Task: estimate the r²SCAN+D3(BJ) result for BaB2GeO6 in R-3 (+0.75% uniaxial strain along [0001]) (remark: without LO-TO splitting).
Answer: highest-frequency Γ mode without LO–TO splitting 1246 cm^-1

Task: estimate the rev-vdW-DF2 result for TaIrAl in I4mm.
Answer: ΔEf -0.59 eV/atom

Task: estimate the r²SCAN+D3(BJ) result for Mg2CaI6 in C2/m (remark: doubtful).
Answer: effective mass of electrons 0.78 m_0

Q: What does HSE06 give for TiNi2Ga in P4/mmm, No. 123?
A: The near-Fermi-level density of states (DOS, window half-width ≈ 0.2 eV) is 0.498 states/eV per atom and the Fermi-surface average of vF is 3.889 10⁵ m/s.